Q: What does GFN1-xTB (tight binding) give for neutral S_Mo (next to 4 S and 2 Se) in Nb2Mo3S7Se3 [Cm, No. 8] (45-site supercell) (remark: doubtful: it relaxed to a cell whose proportions differ from the given one's by over 8%)?
A: The density of states within about 0.4 eV of the Fermi level is 0.510 states/eV per atom.

Q: What does EAM (force field) give for FePd4Co2Pt2 [C2/m]?
A: The bulk modulus is 217 GPa.

Q: What does r2SCAN+rVV10 give for Co_Cu in Cu6GaO8 [I4/mmm, No. 139] (1-in-12 replacement) (remark: doubtful: the run may have ended in a false, metastable or unconverged electronic or spin state)?
A: The spin polarisation near the Fermi level is 26.71 % and the net spin moment of the cell is 3.938 μB.

Q: What does HSE06 give for the (100) facet of α-Sr2VO4 (3.8 Å thin film)?
A: The largest spin moment on one atom is 0.810 μB.

Task: estimate the mBEEF result for a film with its surfaces parallel to the (110) planes of Ta3In (~7 Å thick, outermost In replaced by Cd).
Answer: calculated band gap 0.00 eV

Q: What does HSE06 give for the (11-20) facet of ordered InP0.25Sb0.75 [R3m, No. 160] (11.2 Å thin film)?
A: The electron affinity is 3.90 eV.

Q: What does optB86b-vdW give for the (001) facet of AuAsTe [C2/m, No. 12] (11.8 Å thin film) (remark: doubtful: it includes the strain energy of another functional's geometry)?
A: The surface energy is 0.56 J/m2.

Task: estimate the PET-OMAD-S (machine-learned potential) result for Zr5In3 [Fmmm] (remark: doubtful: it relaxed to a cell whose proportions differ from the given one's by over 8%).
Answer: lowest optical phonon at the zone centre (negative if imaginary) 75.81 cm⁻¹

Q: What does r2SCAN-L give for Co4Pd2Ni [R3m, No. 160]?
A: The density of states within about 0.4 eV of the Fermi level is 1.095 states/eV per atom, the spin polarisation near the Fermi level is -68.20 % and the largest spin moment on one atom is 1.873 μB.

Task: estimate the HSE06 result for the (110) surface of PtNiCu3 [Imm2] (4.2 Å film) (remark: doubtful: it includes the strain energy of another functional's geometry).
Answer: surface energy 1.45 J/m2

Q: What does HSE06 give for the (110) facet of Ga2GeS [I-42d, No. 122] (15.8 Å thin film)?
A: The calculated band gap is 1.59 eV.

Q: What does PBEsol give for the (010) facet of LaYFe2CGe2 [Cm, No. 8] (6.0 Å thin film)?
A: The density of states within about 0.2 eV of the Fermi level is 0.807 states/eV per atom, the spin polarisation near the Fermi level is -2.18 % and the largest spin moment on one atom is 1.295 μB.

Task: estimate the PBEsol result for the (11-20) surface of IrRh2CoAl4 [R-3m] (4.2 Å film).
Answer: net magnetic moment 0.08 μB/atom

Q: What does LDA give for neutral O_i in tin monosulfide [P21/m, No. 11] (32-atom simulation cell, Sn-rich chemical potentials) (remark: doubtful: it includes the strain energy of another functional's geometry)?
A: The formation energy is -1.34 eV.

Q: What does PET-OMat-S (machine-learned potential) give for the (100) surface of Ge2Si [C2] (8.3 Å film, hydrogen-capped)?
A: The surface energy relative to the bulk and H2 molecules is 0.339 J/m².

Q: What does PET-OMAD-S (machine-learned potential) give for neutral v_P in SrAuP [Pmmm, No. 47] (relative to the pure elements, supercell of 24 atoms)?
A: The formation energy is 1.65 eV.

Q: What does r2SCAN give for MgSc2O [R3m, No. 160]?
A: The volume is 17.4 Å³/atom.

Task: estimate the r2SCAN result for Nb2Fe3Al [P63/mmc].
Answer: net magnetic moment 0.85 μB/atom

Task: estimate the PBEsol result for Au_Ag in Co3Ag [P-6m2, No. 187] (1-in-9 replacement).
Answer: substitution energy -0.20 eV

Q: What does SevenNet-0 (machine-learned potential) give for As_O (next to 1 Mg and 3 Nb) in Mg3Nb6O11 [P-3m1, No. 164] (1-in-22 replacement)?
A: The substitution energy is 5.57 eV.

Q: What does vdW-DF3-opt1 give for the (001) facet of CsTlF2 [C2/m, No. 12] (16.2 Å thin film) (remark: doubtful: it includes the strain energy of another functional's geometry)?
A: The surface energy is 0.25 J/m2.

Q: What does HISS give for the (11-20) facet of ordered InP0.75As0.25 [P3m1, No. 156] (8.4 Å thin film)?
A: The electron affinity is 3.60 eV.

Task: estimate the HSE06 result for Sb4SiSe7S [R3m, No. 160].
Answer: onset of strong absorption (10 per μm) 2.075 eV, reflectance at 589 nm 35.94 %, refractive index at 589 nm 3.926, extinction coefficient at 589 nm 0.502, refractive index at 193 nm 1.508 and extinction coefficient at 193 nm 2.218

Task: estimate the HSE06 result for the (010) facet of MgLu2TiO6 [P21/c, No. 14] (5.5 Å thin film).
Answer: calculated smallest direct gap 4.660 eV

Task: estimate the LDA result for the (010) facet of K2PbSn2Se4 [C2/m, No. 12] (6.2 Å thin film) (remark: doubtful: it includes the strain energy of another functional's geometry).
Answer: surface energy 0.46 J/m2

Task: estimate the AM05 result for Cd_In (4-fold site) in Pd3In7 [Im-3m, No. 229] (1-in-28 replacement) (remark: doubtful).
Answer: density of states within about 0.4 eV of the Fermi level 0.257 states/eV per atom

Task: estimate the HSE06 result for a (110) film of AuBi (about 10 Å thick, with Cu for the outermost Au).
Answer: calculated band gap 0.00 eV

Q: What does LDA give for Si_Ge (9-fold site) in Sc3Ni4Ge4 [Immm, No. 71] (1-in-12 replacement)?
A: The density of states within about 0.4 eV of the Fermi level is 0.577 states/eV per atom.

Task: estimate the PBEsol result for neutral Ga_i in Zr4AuGa [P4/mcc, No. 124] (24-site supercell).
Answer: density of states within about 0.4 eV of the Fermi level 0.992 states/eV per atom

Q: What does PET-OMat-S (machine-learned potential) give for SrCd6Ag4 [P-6m2, No. 187]?
A: The shear modulus (Hill average) is 6.33 GPa, the Young's modulus (Hill average) is 18.26 GPa, the elastic constant C11 is 58.76 GPa, the elastic constant C12 is 52.66 GPa, the elastic constant C13 is 44.13 GPa and the elastic constant C33 is 69.95 GPa.

Q: What does LDA give for neutral v_S (site 2 of 2) in Pb7S4Se3 [C2/m, No. 12] (42-site supercell)?
A: The calculated gap between filled and empty levels is 0.000 eV.

Task: estimate the HSEsol result for Pd_Ir in La2Ir3Ga [R-3m, No. 166] (1-in-12 replacement).
Answer: density of states within about 0.4 eV of the Fermi level 0.400 states/eV per atom